Simulation summary

DFT (PBEsol) run on TiSi3C4 (space group No. 156) (remark: without LO-TO splitting) finished: highest Γ-point phonon frequency = 857 1/cm
MACE-MPA-0 (machine-learned potential) run on ScNbGa2Sb2 (space group No. 38) (remark: without LO-TO splitting) finished: highest Γ-point phonon frequency = 205 1/cm
PET-OMat-S (machine-learned potential) run on HfZrNiP (space group No. 11) (remark: without LO-TO splitting) finished: highest Γ-point phonon frequency = 348 1/cm
SevenNet-0 (machine-learned potential) run on Nb2Mn (space group No. 164) (remark: without LO-TO splitting) finished: highest Γ-point phonon frequency = 204 1/cm
DFT (PBE) run on TiMoC (space group No. 156) (remark: without LO-TO splitting) finished: highest Γ-point phonon frequency = 650 1/cm
MACE-MPA-0 (machine-learned potential) run on Ru3NiPt2Al6 (space group No. 65) (remark: without LO-TO splitting) finished: highest Γ-point phonon frequency = 374 1/cm
MACE-MPA-0+D3(BJ) (machine-learned potential) run on ordered Hg0.8Zn0.2Te (space group No. 119) (remark: without LO-TO splitting) finished: highest Γ-point phonon frequency = 161 1/cm
DFT (PBEsol) run on TiCrN2 (space group No. 123) (remark: without LO-TO splitting) finished: highest Γ-point phonon frequency = 548 1/cm
PET-OMat-S (machine-learned potential) run on Sc2TaNbN4 (space group P-6m2) (remark: without LO-TO splitting) finished: highest Γ-point phonon frequency = 691 1/cm
PET-OMat-S (machine-learned potential) run on In3TeSeS (space group No. 156) (remark: without LO-TO splitting) finished: highest Γ-point phonon frequency = 167 1/cm
MACE-MPA-0+D3(BJ) (machine-learned potential) run on SnPb2Si3Ge6 (space group No. 157) (remark: without LO-TO splitting) finished: highest Γ-point phonon frequency = 318 1/cm
PET-MAD-S 1.6 (machine-learned potential) run on ordered Ta0.25Nb0.75N (space group No. 44) (remark: without LO-TO splitting) finished: highest Γ-point phonon frequency = 667 1/cm